## the reaction RuCl4* + H* → RuCl3* + HCl* on Ru/Si-terminated CsCl-type RuSi(110) precovered with 12.3 H per nm², 0.97 nm² cell
rev-vdW-DF2 results
transition-state Ru–Cl bond length for the bond being broken: 2.53 angstrom
TS Cl···H distance (bond formation): 1.52 angstrom
magnitude of the TS imaginary frequency with the slab atoms held fixed: 450 cm⁻¹
Q_ads^TS (Bader, net): -1.18 e
ΔZPE‡ (forward): -0.09 eV